Calculations on AgSn₈Sb (space group #21) with PBEsol (remark: doubtful) yield a DOS near EF (about ±0.2 eV) of 0.519 states/eV per atom.